Computed values

With TPSS, we obtain for monoclinic GeCSi6 (Pm) a mean atomic volume of 17.8 Å^3/atom.